Simulation summary

| Compound | Space group | System | Theory | Remark | Result |
|---|---|---|---|---|---|
| cleavage of Si2Cl6* into SiCl2SiCl3* + Cl* on a Mo3Si(110) slab terminated by Si and pre-covered by 3.0 PF3 per nm² | - | 1.35 nm² cell | rev-vdW-DF2 | this method missed its lab check on clean surfaces' barriers; the layer rearranges into a higher form than its reference, and a lower one may exist; it binds differently on the clean surface; the clean surface's value is doubtful | change in transition-state energy from the clean surface, with both energies relative to the gas 0.40 eV |
| Au | Fm-3m | Cl migration by the interstitial mechanism | PBEsol on rescaled r2SCAN geometries | not checked against measurements; the small cell strains the interstitial, raising its energy; the small cell strains the saddle, raising its energy; the barrier differs much at the rougher settings that chose the path | 3D migration energy barrier Em without zero-point correction 0.46 eV; Em for 3D diffusion (incl. r2SCAN ZPE) 0.44 eV |